{"compound": "aqueous cleavage of the Si-O bond of Si(OH)2(O⁻)-OSiH3 (a cluster model of SiO2 in an alkali) by acid hydrolysis with H3O⁺", "system": "plus 3 explicit H2O, etchant conc. 1 M, proceeding associatively", "method": "ωB97M-V/SMD//B3LYP-D4", "remark": "this method missed its lab check; in ωB97M-V/SMD it lies below a neighboring minimum, so is no barrier from that side", "G_rel of the 2nd TS (2 H transfers, T = 25 °C, zero at isolated reactants) [kJ mol⁻¹]": 5.1, "free energy of the third transition state (Si-O bond breaking with hydrogen transfer) with respect to the isolated reactants at 25 °C [kJ mol⁻¹]": 2.8}
{"compound": "B-O bond-breaking reaction in wet etching of borosilicate glass (modeled as a B(OH)₂-OSi(OH)₃ cluster) by aqueous H₂F₃⁻", "system": "plus 3 explicit H2O, etchant conc. 1 M, proceeding associatively", "method": "r2SCAN-D4/SMD//B3LYP-D4", "remark": "this method missed its lab check; in ωB97M-V/SMD it lies below a neighboring minimum, so is no barrier from that side", "G(TS2) − G(separated reactants) for H transfer at 25 °C [kJ mol⁻¹]": 5.2}
{"compound": "aqueous cleavage of the Si-F bond of Si(OH)3-F by water (helped by F⁻)", "system": "plus 3 explicit H2O, etchant conc. 1 M, proceeding associatively", "method": "ωB97M-V/C-PCM//B3LYP-D4", "remark": "this method missed its lab check; the vibrations don't confirm a saddle", "G(TS2) − G(separated reactants) for H transfer at 25 °C [kJ mol⁻¹]": 32.3}
{"compound": "aqueous Si(OH)₂F-OSiH₃ + H₃PO₄ + H₃O⁺ reaction (Si–O cleavage, SiO₂ cluster model)", "system": "associative mechanism, 3 additional explicit waters, preformed etchant complex at 1 mol/L", "method": "r2SCAN-D4/SMD//B3LYP-D4", "remark": "this method missed its lab check; in ωB97M-V/SMD it lies below a neighboring minimum, so is no barrier from that side", "G_rel of the 2nd TS (2 H transfers, T = 25 °C, zero at isolated reactants) [kJ mol⁻¹]": 45.8, "Gibbs free energy of TS3 (Si-O bond cleavage) relative to the separated reactants at 25 °C [kJ mol⁻¹]": 56.5}
{"compound": "the aqueous cleavage of the Ge-Cl bond of Ge(OH)3-Cl by acid hydrolysis with H3O⁺", "system": "3 further explicit waters, etchant at 1 mol/L, associative path", "method": "ωB97M-V/C-PCM//B3LYP-D4", "remark": "this method missed its lab check; in ωB97M-V/SMD it lies below a neighboring minimum, so is no barrier from that side; probably too high, as the hydronium must stay beside the bond", "G_rel of the 2nd TS (2 H transfers, T = 25 °C, zero at isolated reactants) [kJ mol⁻¹]": 80.6}
{"compound": "the aqueous cleavage of the Si-Br bond of SiH3-Br by F⁻", "system": "3 further explicit waters, etchant at 1 mol/L, associative path", "method": "ωB97M-V/C-PCM//B3LYP-D4", "remark": "this method missed its lab check; no saddle was found, so a constrained structure stands in for it", "G_rel(TS2) at 25 °C (Si–Br bond rupture, isolated reactants = 0) [kJ mol⁻¹]": -49.4}
{"compound": "aqueous Si-F bond hydrolysis in the fluorinated SiO₂ cluster model Si(OSiH₃)₃-F with NH₃ assistance", "system": "plus 3 explicit H2O, etchant conc. 1 M, proceeding associatively", "method": "PBE0-D3(BJ)/SMD//B3LYP-D4", "remark": "this method missed its lab check; in ωB97M-V/SMD it lies below a neighboring minimum, so is no barrier from that side", "G(TS2) − G(separated reactants) for H transfer at 25 °C [kJ mol⁻¹]": 27.3}
{"compound": "aqueous-phase Si–Br cleavage through HF attack on a Si(SiH₃)₃–Br cluster representing silicon after halogen etching", "system": "plus 3 explicit H2O, etchant conc. 1 M, proceeding associatively", "method": "r2SCAN-D4/SMD//B3LYP-D4", "remark": "this method missed its lab check; no saddle was found, so a constrained structure stands in for it", "G_rel(TS2) at 25 °C (Si–Br bond rupture, isolated reactants = 0) [kJ mol⁻¹]": 43.3}